According to rev-vdW-DF2, a single Sb-for-Si substitution 4.9 Å under the mixed Ni–Si termination of NiSi(111) (axes chosen so that b < a < c) has a Δz of Sb from the topmost clean-surface atoms (positive outward) of -4.82 Å, a Sb displacement from the ideal lattice site of 0.12 Å, a nearest-neighbor Sb–Ni distance of 2.45 Å, a nearest-neighbor Sb–Si distance of 2.81 Å, a Sb Bader charge of 0.41 e and a maximum displacement of the host atoms of 0.27 Å.